Simulation summary

Task: estimate the r2SCAN meta-GGA result for PbCu(HF$_{2}$)F$_{4}$ (space group P-1, #2).
Answer: electron band mass 1.90 m_e

Q: What does r2SCAN meta-GGA give for CaCu5-type GdFe5 (space group P6/mmm)?
A: The real dielectric function ε$_{1}$(633 nm) is -0.34 and the imaginary dielectric function ε$_{2}$(633 nm) is 20.

Q: What does r2SCAN+rVV10 give for AgIn$_{2}$AsS$_{2}$ (space group I-4m2, #119)?
A: The in-plane (ab) hole effective mass is 0.57 m_e and the m$_{h}$* (∥ c) is 0.85 m_e.

Q: What does r2SCAN meta-GGA give for Zr4NiSi (space group I422)?
A: The cell volume per atom is 19 Å^3/atom.

Q: What does r2SCAN meta-GGA give for Cu7In3 (space group P-1)?
A: The unscreened free-electron (Drude) plasma energy is 4.96 eV, the lowest bare plasma energy over all polarisations is 4.42 eV, the energy of the lowest-lying plasmon is 12.60 eV, the −ε$_{1}$/ε$_{2}$ at 633 nm is 0.44, the solar absorptance of an opaque sample is 28 % and the visible light transmittance of a 10 nm film is 17 %.

Q: What does r2SCAN meta-GGA give for Hf$_{3}$RuGa$_{3}$ (space group Cmcm, #63)?
A: The first-neighbor distance r(Ga–Ga) is 2.46 Å, the shortest Ru–Ga bond length is 2.50 Å and the shortest Hf–Ga bond length is 2.70 Å.

Task: estimate the r2SCAN meta-GGA result for Mg2Pd8Zn (space group P4/mmm).
Answer: electric field gradient V$_{zz}$ at Mg -0.07 ×10²¹ V/m², asymmetry parameter η of the Mg EFG tensor 0.00, abs(C$_{Q}$) for Mg 0.317 MHz, frequency of the uppermost Mg NQR line 0.095 MHz, electric field gradient V$_{zz}$ at Zn -1.69 ×10²¹ V/m² and asymmetry parameter η of the Zn EFG tensor 0.00

Task: estimate the r2SCAN meta-GGA result for HfCo$_{2}$Si$_{2}$ (space group I4/mmm, #139).
Answer: cell volume per atom 13 Å^3/atom